compound & symmetry & case & theory & remark & result \\
\hline
amorphous InGaZnO$_{4}$ quenched at 270 K/ps & - & O atom (bonded to 2 In and 1 Zn at 1.90 to 2.13 Å), defect-free, melt-quenched sample 4 & DFT (r2SCAN) & such values missed their lab check; a learned potential made the glass & ¹⁷O C_Q 4.19 MHz; EFG asymmetry parameter η 0.25 \\
a-In–Ga–Zn–O with cation ratio In:Ga:Zn = 1:3:6 & - & Ga atom (bonded to 4 O; to 5 O without the defect; 2.31 Å from the defect) at an O vacancy holding one H (charge +1; as H on metal; the missing O was bonded to 2 Ga and 1 Zn; nearest metals Ga at 1.8 Å, Zn at 2.3 Å, Ga at 2.3 Å, Zn at 3.1 Å and Ga at 3.1 Å) & DFT (r2SCAN) & such values missed their lab check; a learned potential made the glass & ⁷¹Ga quadrupolar coupling constant C_Q 23.0 MHz; EFG asymmetry parameter η 0.85 \\
interstitial Li in porous organosilicate glass (SiCOH) (methyl:Si ratio 2:3) & - & charge state q = 0, arithmetic mean over cells & DFT (r2SCAN) & the glass is a bond-switching model & Q$_{Bader}$(Li) at the initial minimum of the migration path 0.30 e; initial-state total magnetic moment for migration 1 Bohr magnetons; Li nearest-neighbor distance before migration 2.05 angstrom; glass strain energy at the initial minimum of the migration path 0.20 eV \\
the gas-phase reaction HfCl3(OPh) → HfCl3 + OPh & - & - & CCSD(T)//PBE0-D3(BJ) & not checked against measurements & BDE_298 449.0 kJ/mol \\
Mo (110), bare & - & reaction Mo(CO)6 → Mo(CO)6* (between the inhibitors) at a full inhibitor layer of 2,2,6,6-tetramethyl-3,5-heptanedione (enol) (bound by Hthd → C11H19O2* + ½ H2; 1.3 per nm²), 10 Pa gas pressure, 1.54 nm² cell & transition-state theory on optB88-vdW//r2SCAN+rVV10 & not checked against measurements; from a constrained structure, not a true saddle; the top may be a constrained point on the way into the layer; with estimated vibrations & log10 of net reaction events per site per second at 150 °C, disregarding competing reactions 3.5; log10 of net reaction events per site per second at 250 °C, disregarding competing reactions 2.5; log10 of net reaction events per site per second at 350 °C, disregarding competing reactions 1.9 \\
Ge & No. 227 & ordered alloy with titanium at a site fraction x = 1/16 on the germanium sublattice, neutral Ge$_{15}$Ti supercell, space group F$\bar{4}$3m & DFT (r2SCAN) & - & average lattice constant a (per host unit cell) 5.717 angstrom; volume change per Ti atom relative to the pure host 7.1 Å3 \\
CHC(C)O adsorbed on Ir(211) & - & - & rev-vdW-DF2 & this method missed its lab check & reaction energy to form it from the gases CH$_{4}$, H$_{2}$O and H$_{2}$ 3.10 eV \\
monoclinic HfO$_{2}$ & No. 14 & pair made of fluorine incorporated on the oxygen sublattice and carbon incorporated on the oxygen sublattice, charge +2, spin 1/2, on the O site with 3 Hf at a mean 2.08 Å and the O site with 3 Hf at a mean 2.08 Å, about C1 symmetry, nucleus: Hf with 7 O at 2.03 to 2.23 Å, 3.14 Å from the atom with the most spin & DD-PBE0 on HSE06 geometries & - & atomic spin population (Voronoi partitioning) 0.010 electrons \\
amorphous Al2O3 with 7.2 OH per nm² & - & Si atom (in C3H9Si; bonded to 3 C, and to O of the surface) of the adsorbed product of the step O-H* + SiMe3(NMe2) → O-SiMe3* + HNMe2, coverage 0.90 per nm² & r2SCAN+rVV10 & one small patch, and a learned potential made the glass; the surface is metastable, as it has a lower form; the product may have lower forms & smallest bond length d(Si–C) 1.87 angstrom; longest Si-C bond distance 1.88 angstrom; Si–O(surf) bond length 1.62 angstrom; height relative to the topmost heavy atom of the surface before adsorption 0.9 angstrom \\
a-In–Ga–Zn–O with cation ratio In:Ga:Zn = 1:4:1 & - & In atom (bonded to 6 O; 3.81 Å from the defect) at an O vacancy holding two H (charge +2; as one H on metal and a hydroxyl; the missing O was bonded to 1 In and 2 Ga; nearest metals Ga at 1.6 Å, Ga at 2.0 Å, In at 2.6 Å, Ga at 3.2 Å and Ga at 3.3 Å) & HSE06 on r2SCAN geometries & such values missed their lab check, which had only other elements; a learned potential made the glass & ¹¹⁵In nuclear quadrupole coupling constant (C_Q) -206 MHz \\
free-standing monolayer WS2 (2H) under 2% biaxial tension & - & - & rev-vdW-DF2 & such values missed their lab check & valence band edge position relative to vacuum -5.87 eV \\
BF$_{3}$/m-ZrO$_{2}$($\bar{1}$11) (clean surface) & - & coverage 0.75 × 10¹⁴ cm⁻², molecular state & rev-vdW-DF2//r2SCAN+rVV10 & not checked against measurements & adsorption energy (negative if bound) -2.10 eV \\
amorphous In-Ga-Zn oxide (In:Ga:Zn = 2:1:1) & - & O atom (bonded to 2 In and 1 Zn at 1.93 to 2.21 Å), defect-free, quenched sample 3 & LAK on r2SCAN geometries & such values missed their lab check; a learned potential made the glass & ¹⁷O C_Q 1.67 MHz \\
bare W(110) & - & ordered monolayer of the phosphonic acid C10H6F17O3P (R-PO(OH)2 → RPO3* + H2, R = 1H,1H,2H,2H-perfluorodecyl), 2.83 molecules per nm², 1 per cell & optB88-vdW on rev-vdW-DF2 geometries & this kind of calculation missed its lab check; such changes were mostly too negative; noisy by about 0.05 eV & ΔΦ -0.69 eV \\
(10$\bar{1}$0) surface of hexagonal close-packed ruthenium with one adsorbed nitrogen atom per surface cell & - & cleaved so that the top layer lies 0.78 Å above the next layer, surface cell of 92 Å² & DFT (r2SCAN) & not checked against measurements & fraction of reflected electrons with conserved in-plane wavevector 0.64; interband share of electron reflection 0.56 \\
wurtzite Al$_{0.75}$Sc$_{0.25}$N alloyed with B at 2.08% of the cation sites & - & unstressed, one Al$_{35}$Sc$_{12}$BN$_{48}$ SQS, +P to −P along the lowest unconstrained path located, 48 f.u. switched & DFT (r2SCAN) & not checked against measurements & energy barrier for polarization reversal 66.6 meV per formula unit \\
Si3 Ti5 & No. 193 & oxygen displaced off-center from the titanium lattice site, Ti(4d) site & PBEsol + defect scattering theory & not checked against measurements; only the initial slope, as a whole at.% may add far less & Δρ$_{0}$,avg/c in the dilute limit 115 μΩ cm per at.% \\
fluorinated (111)-oriented slab of bixbyite Y$_{2}$O$_{3}$ with 3.1 × 10¹⁴ fluorine atoms per cm² & - & reaction Y* + F* + HCOOH(g) → Y(HCOO)* + HF(g) at a top Y atom (originally bonded to 3 O and 3 F), in-plane supercell area: 1.94 nm2 & RPBE//r2SCAN+rVV10 & not checked against measurements; a state may be metastable & ΔE$_{rxn}$ for the ligand-uptake step 0.56 eV \\
Ge1 Si1 & No. 216 & PKA on the Ge sublattice, 4-fold coordinated by Si, 144 atoms in the cell, 0 K, knock-on direction ≈3° from [$\bar{1}$$\bar{1}$$\bar{1}$] and 3° from an outward bond vector, Si atom 2.4 Å ahead and 0.1 Å off that line, one run with recoil energy 11.9 eV & HSE06 on r2SCAN geometries & not checked against measurements & highest potential energy of any trajectory frame, referenced to the ideal crystal 10.19 eV \\
12.5% Ce-substituted polar orthorhombic HfO$_{2}$ (Pca21) with layer-by-layer dopant filling of adjacent cation planes normal to b & - & unstressed, Hf$_{28}$Ce$_{4}$O$_{64}$ simulation cell, polarization switching of 32 f.u. along the lowest unconstrained path identified & r2SCAN+rVV10 & not checked against measurements & energy barrier for polarization reversal 50.9 meV per formula unit \\
the reaction AlH3(N(CH3)3)* → AlH3* + N(CH3)3* on Al/Ir-terminated IrAl(110) & - & - & harmonic transition-state theory on RPBE//rev-vdW-DF2 & a bond is so stretched that an adsorbate may be little more than its pieces; it probably has a faster way to split & base-10 logarithm of the per-site reverse rate constant in s⁻¹ at 300 °C and unit coverages 10.7 \\
SnF$_{2}$ + I channel of gas-phase SnF$_{2}$I dissociation & - & - & CCSD(T)//ωB97X-D3(BJ) & not checked against measurements & bond cleavage energy at 0 K 0.44 eV \\
O solute at the Σ9(221)[1$\bar{1}$0] STGB in fcc Rh & - & interstitial site of lowest energy, 1 impurity atom per 0.87 nm² & DFT (r2SCAN) & this method missed its lab check & segregation energy relative to an interstitial site in bulk Rh (negative = favorable segregation) -0.99 eV \\
low quartz (SiO$_{2}$) & - & pair made of sulfur incorporated on the oxygen sublattice and arsenic incorporated on the silicon sublattice, charge -1, atom: Si with 3 O at 1.61 to 1.63 Å and 1 S at 2.08 Å, 2.1 Å from the defect & r2SCAN ΔSCF & such values missed their lab check; the frozen core may make Si's shifts 10 to 20% too large & Si 2p core-level binding energy shift from the defect-free crystal -1.43 eV; initial-state Si 2p binding-energy shift with respect to the pristine crystal -0.92 eV; final-state contribution to the Si 2p core-level shift relative to the perfect crystal -0.51 eV \\
Si(100)-(2×1), with one NH2 and one H on each dimer, and every NH2 on the same side of the row & - & band of the Si-N stretch of NH2 bonded to Si (mixed with the motion of the slab's own bonds; 3 modes per cell) at the reacting site before the step N-H* + MoO2Cl2 → N-MoO2Cl* + HCl, 1.2 nm² cell & r2SCAN+rVV10 & - & harmonic freq. (intensity-weighted avg.) 814 cm-1; ω$_{harm}$ (D in place of H) 772 cm-1 \\
aqueous [Co(HO2)(O2)(H2O)4] & - & octahedral, quintet, ligand bound by 2 O, protonated at O; ligand, in any protonation state: peroxide & B3LYP-D4/C-PCM with no outer waters & a ligand is largely a radical, so the oxidation state is only formal & shortest cobalt–ligand oxygen bond distance 1.953 angstrom; longest bond length from Co to the ligand's O 2.113 Å; shortest Co–O$_{w}$ bond distance 2.140 angstrom; longest Co–O(aqua) distance 2.196 angstrom \\
unsupported 6-cation-layer slab model of the rutile (P42/mnm) SnO$_{2}$ (100) surface & - & 2 adsorbed HCl per face in a 2×1 cell (30 Å²) & r2SCAN+rVV10 & not checked against measurements; sensitive to the arrangement of H; the k-mesh can miss a band edge & ionisation potential averaged over the two faces 7.35 eV; electron affinity averaged over both surfaces 6.15 eV; theoretical electronic band gap (counting any surface states) 1.2 eV \\
perovskite CaTiO3 & - & (111) film at 0% biaxial strain, space group Pnma, pseudocubic axes a ≤ b ≤ c, single domain at 0 K and fixed strain & r2SCAN+rVV10 with PBEsol's Born charges and ε∞ & this method missed its lab check; a very soft mode makes the permittivity uncertain normal to the film; functionals disagree over twofold along one direction; functionals disagree on whether it's polar; its symmetry isn't settled; r2SCAN+rVV10 overestimates undoped CaTiO3's permittivity & avg. static dielectric constant κ 2720; static relative permittivity along the film normal 660; static dielectric tensor component ε$_{aa}$ 255; static dielectric constant along b 3960; total (ionic + electronic) dielectric constant in the c direction 3960 \\
reaction Zr(N(CH3)2)4* → Zr(N(CH3)2)3* + N(CH3)2* on Si-terminated ZrSi2(021) (axes c < a < b) & - & - & harmonic transition-state theory on RPBE//rev-vdW-DF2 & the reactant is unbound in this method, so this means little & base-10 logarithm of the forward reaction rate constant in s⁻¹ at 200 °C 11.5; base-10 logarithm of the forward reaction rate constant in s⁻¹ at 300 °C 11.8; base-10 logarithm of the forward reaction rate constant in s⁻¹ at 400 °C 12.0 \\
gas-phase ion-pair formation e⁻ + AlMe3(OH2) → AlMe3⁻ + H2O⁺ + e⁻ & - & - & ωB97M-V//ωB97X-D3(BJ) & not checked against measurements & reaction threshold energy from thermochemistry at 0 K 13.33 eV \\
an adlayer of atomic F on Si-terminated TiSi(210) (axes b < c < a) & - & 0.97 nm² cell & RPBE//rev-vdW-DF2 & not checked against measurements; lies above a mixture of thinner and denser layers in rev-vdW-DF2 & average formation energy per adsorbate with respect to F$_{2}$ gas, 6.2 adsorbates/nm² -3.58 eV; average formation energy per adsorbate with respect to F$_{2}$ gas, 8.2 adsorbates/nm² -3.46 eV; average formation energy per adsorbate with respect to F$_{2}$ gas, 10.3 adsorbates/nm² -3.38 eV; average formation energy per adsorbate with respect to F$_{2}$ gas, 12.3 adsorbates/nm² -3.35 eV \\
oxygen vacancy in amorphous indium–zinc oxide (In:Zn atomic ratio 1:2) & - & sample #6, 156 atoms & r2SCAN + transition-state theory & a learned potential made the glass; not checked against measurements & log10 of the defect diffusion coefficient in cm²/s at 400 °C, with the Fermi level at the CBM and trapping at charge 0 -10.3 \\